formula	space group	case	method	N(E) within ~0.2 eV of E_F [states/eV per atom]	mean Fermi speed [10⁵ m/s]	ΔE vs. the undeformed cell [meV per atom]	mean in-plane stress σ_∥ (positive = tensile) [GPa]
WPd2	Immm	+3% biaxial strain in the (001) plane, other dimensions held	AM05	0.602	4.866	48.15	16.58